Calculated properties

When the point defect Na$_\text{Hf}$ in GeHf$_2$ in I4/mcm, #140 (1 in every 16 substituted) is calculated with r2SCAN, the unit cell dimension a is 6.603 Å, the c-axis length is 5.306 Å, the ⟨d⟩ from the doped site to its 15 NNs is 3.236 Å and the volume change per atom is 0.954 %.

When La$_3$NiPt$_3$ in Imm2, #44 is calculated with r2SCAN, the unit cell dimension a is 4.074 Å, the b is 4.332 Å, the c-axis length is 18.69 Å, the theoretical density is 10.68 g/cm^3, the mean nearest-neighbor separation is 2.757 Å and the shortest nearest-neighbor distance is 2.427 Å.

We ran r2SCAN on the point defect Sb$_\text{As}$ in AsLa$_2$Se in Pmmn, #59 (1 in every 8 substituted) and found that its unit cell dimension a is 4.372 Å, its b is 6.174 Å, its c-axis length is 8.743 Å, its ⟨d⟩ from the doped site to its 6 NNs is 3.150 Å and its volume change per atom is 1.236 %.

We ran r2SCAN on As$_3$Ga$_3$Ti$_{10}$ in P$\bar{6}$2m, #189 and found that its unit cell dimension a is 7.544 Å and its c-axis length is 5.191 Å.

We ran r2SCAN on the point defect Hf$_\text{Zr}$ in WC-type zirconium monotelluride (1 in every 18 substituted) and found that its unit cell dimension a is 3.801 Å, its c-axis length is 3.870 Å, its ⟨d⟩ from the doped site to its 6 NNs is 2.914 Å and its volume change per atom is -0.182 %.

We ran r2SCAN+D3(BJ) on BrGaS in Pmn2$_1$, #31 and found that its unit cell dimension a is 3.693 Å, its b is 7.863 Å, its c-axis length is 5.277 Å, its theoretical density is 3.937 g/cm^3, its mean nearest-neighbor separation is 2.285 Å and its average interlayer distance d is 7.863 Å.

When the point defect Bi$_\text{Mg}$ (next to 2 S and 2 Te) in Mg$_3$S$_2$Te$_4$Zn$_3$ in P1, #1 (1 in every 9 substituted) is calculated with HSE06, the unit cell dimension a is 4.334 Å, the b is 8.557 Å, the c-axis length is 9.617 Å, the ⟨d⟩ from the doped site to its 4 NNs is 2.961 Å and the volume change per atom is 2.017 %.

We ran r2SCAN on the point defect Te$_\text{S}$ (site 5 of 5) in MgS$_5$Se$_3$Zn$_7$ in P3m1, #156 (1 in every 15 substituted) and found that its unit cell dimension a is 3.922 Å, its c-axis length is 25.77 Å, its ⟨d⟩ from the doped site to its 4 NNs is 2.636 Å and its volume change per atom is 1.687 %.

When the point defect Fe$_\text{Rh}$ (site 4 of 5) in Rh$_5$Ru$_7$ in P3m1, #156 (Fe doping level: 6.67%) is calculated with r2SCAN, the unit cell dimension a is 2.704 Å, the c-axis length is 25.69 Å, the ⟨d⟩ from the doped site to its 12 NNs is 2.680 Å and the volume change per atom is -0.226 %.

When the point defect Ag$_\text{Mg}$ in Mg$_3$Sr$_4$ in Cmmm, #65 (1 in every 12 substituted) is calculated with r2SCAN, the unit cell dimension a is 6.642 Å, the b is 11.63 Å, the c-axis length is 7.136 Å, the ⟨d⟩ from the doped site to its 12 NNs is 3.667 Å and the volume change per atom is -1.538 %.

We ran r2SCAN on the point defect Zn$_\text{Cd}$ (site 6 of 7) in Cd$_7$MgSSe$_7$ in P3m1, #156 (1 in every 21 substituted) and found that its unit cell dimension a is 4.288 Å, its c-axis length is 27.95 Å, its ⟨d⟩ from the doped site to its 4 NNs is 2.477 Å and its volume change per atom is -0.988 %.

We ran r2SCAN on Zr3RuZn2 in P-3m1 and found that its unit cell dimension a is 4.648 Å, its c-axis length is 5.780 Å, its theoretical density is 7.762 g/cm^3, its mean nearest-neighbor separation is 2.844 Å and its shortest nearest-neighbor distance is 2.837 Å.

When SrScCuTe3 in P21/m is calculated with r2SCAN, the unit cell dimension a is 8.848 Å, the b is 4.251 Å and the c-axis length is 9.592 Å.

When P substituting for B in AlB2-type CrB2 in P6/mmm (6.25% P) is calculated with r2SCAN, the unit cell dimension a is 3.027 Å, the c-axis length is 3.117 Å, the ⟨d⟩ from the doped site to its 3 NNs is 1.863 Å and the volume change per atom is 5.172 %.

We ran r2SCAN on AlCuPt$_2$ in I4/mmm, #139 and found that its unit cell dimension a is 4.002 Å and its c-axis length is 6.869 Å.

We ran r2SCAN on Ag substituting for Hg (site 2 of 2) in CuHg2GaS4 in I-4 (10% Ag) and found that its unit cell dimension a is 5.665 Å, its c-axis length is 10.90 Å, its ⟨d⟩ from the doped site to its 4 NNs is 2.544 Å and its volume change per atom is -0.551 %.

When RbCaCl$_3$ (rubidium calcium chloride) in R3c, #161 is calculated with r2SCAN, the unit cell dimension a is 7.603 Å and the c-axis length is 18.18 Å.

When Cu$_2$GeHgS$_3$Se in Cm, #8 is calculated with HSE06, the unit cell dimension a is 7.918 Å, the b is 7.884 Å, the c-axis length is 6.644 Å, the theoretical density is 5.700 g/cm^3, the mean nearest-neighbor separation is 2.319 Å and the angle β between the conventional lattice vectors a and c is 126.1 degrees.

We ran r2SCAN on the point defect Sn$_\text{Bi}$ in BiLa$_2$O$_2$ in I4/mmm, #139 (1 in every 5 substituted) and found that its unit cell dimension a is 4.063 Å, its c-axis length is 14.38 Å, its ⟨d⟩ from the doped site to its 20 NNs is 3.939 Å and its volume change per atom is 0.322 %.

We ran r2SCAN on the point defect Sb$_\text{Se}$ (next to 6 Pb) in Pb$_3$S$_3$Se$_2$Sn$_2$ in Cm, #8 (1 in every 6 substituted) (remark: doubtful: the cells may differ in a second way, such as a distortion that only some of them made, so their differences needn't come from the stated change) and found that its unit cell dimension a is 7.363 Å, its b is 4.250 Å, its c-axis length is 17.60 Å and its volume change per atom is 1.171 %.

We ran r2SCAN on Ta2CN in P-3m1 and found that its unit cell dimension a is 3.012 Å and its c-axis length is 11.47 Å.

We ran r2SCAN+rVV10 on MoTe$_8$TiW$_2$ in Pmm2, #25 and found that its unit cell dimension a is 3.573 Å, its b is 14.04 Å and its c-axis length is 6.233 Å.

When GeN$_2$OSi in Cc, #9 is calculated with r2SCAN, the unit cell dimension a is 9.125 Å, the b is 5.632 Å, the c-axis length is 4.985 Å and the angle β between the conventional lattice vectors a and c is 90.76 degrees.

We ran r2SCAN on AuV$_5$ in P2/m, #10 and found that its unit cell dimension a is 4.411 Å, its b is 3.068 Å, its c-axis length is 6.515 Å, its theoretical density is 9.042 g/cm^3, its mean nearest-neighbor separation is 2.497 Å and its avg. distance from Au to its 14 NNs is 2.829 Å.

When BeCu$_2$Se$_4$Si in I$\bar{4}$2m, #121 is calculated with r2SCAN, the unit cell dimension a is 5.312 Å and the c-axis length is 11.18 Å.

When the point defect Sn$_\text{Al}$ (next to 3 Ag, 6 Al and 3 Cu) in Ag$_2$Al$_4$Cu in R3m, #160 (1 in every 16 substituted) is calculated with r2SCAN, the unit cell dimension a is 2.923 Å, the c-axis length is 45.16 Å, the ⟨d⟩ from the doped site to its 12 NNs is 2.875 Å and the volume change per atom is 2.473 %.

We ran PBEsol on ordered Ga$_{0.2}$Al$_{0.8}$Sb in I$\bar{4}$, #82 and found that its unit cell dimension a is 9.738 Å and its c-axis length is 6.159 Å.

We ran r2SCAN on HgS$_3$SeZn$_3$ in P3m1, #156 and found that its unit cell dimension a is 3.934 Å and its c-axis length is 26.08 Å.

When the point defect Hg$_\text{Cd}$ (next to 4 S) in Cd$_2$S$_2$TeZn in P3m1, #156 (1 in every 8 substituted) is calculated with r2SCAN, the unit cell dimension a is 4.183 Å, the c-axis length is 10.48 Å, the ⟨d⟩ from the doped site to its 4 NNs is 2.579 Å and the volume change per atom is 0.211 %.

When Ag$_4$MgY$_3$ in P4/mmm, #123 is calculated with r2SCAN, the unit cell dimension a is 5.018 Å and the c-axis length is 7.168 Å.

When the point defect Co$_\text{Mo}$ (site 2 of 2) in α-nickel molybdate in C2/m, #12 (1 in every 4 substituted) is calculated with r2SCAN, the unit cell dimension a is 9.442 Å, the b is 8.537 Å, the c-axis length is 7.633 Å, the ⟨d⟩ from the doped site to its 4 NNs is 1.852 Å and the volume change per atom is -3.689 %.

When Pd substituting for B in BN in F-43m (1 in 27) is calculated with r2SCAN, the unit cell dimension a is 3.663 Å, the ⟨d⟩ from the doped site to its 4 NNs is 1.899 Å and the volume change per atom is 4.495 %.